{"formula": "aqueous [Au(C₂H₂N₃)₂]⁻ ion", "case": "linear, singlet, ligand bound by 2 ring N; ligand, in any protonation state: 1,2,4-triazole", "xc": "B3LYP-D4/C-PCM with no outer waters", "gold–ring nitrogen bond length [Å]": 2.022}